crystal	case	functional	remark	electric quadrupole coupling constant C_Q of the O-17 nucleus [MHz]	quadrupole asymmetry parameter η
amorphous-phase InGaZnO$_{4}$	O atom (bonded to 3 Ga; 2.65 Å from the defect) at an O vacancy (charge +2; the missing O was bonded to 2 Ga and 1 Zn; nearest metals Zn at 1.6 Å, Ga at 2.3 Å, Ga at 2.3 Å, Ga at 2.6 Å and Ga at 3.2 Å)	r2SCAN	such values missed their lab check; a learned potential made the glass	4.62	0.16